WCl₃Br (space group C2/m, no. 12) by EV93 -> calculated Eg^dir 0.458 eV
TaCl₃Br (space group C2/m, no. 12) by M06-SX -> calculated Eg^dir 2.464 eV